Simulation summary

With SevenNet-l3i5 (machine-learned potential), we obtain for hexagonal SrPt2Ag3 in No. 191 an elastic modulus C44 of 39.51 GPa, a Voigt-Reuss-Hill Poisson ratio ν_VRH of 0.324, a polycrystalline P-wave velocity of 3.532 km s⁻¹, a shear sound speed (polycrystalline) of 1.804 km s⁻¹ and an elastic Debye temperature θ_D of 218.0 K.

Calculations on orthorhombic Mg2PtO4 in No. 55 with PBEsol (remark: without LO-TO splitting) yield an ω_max(Γ) of 631 cm⁻¹.